1. monoclinic ZrO2 (P21/c): PBEsol average Zr-site bond length (7 nearest neighbors) 2.152 angstrom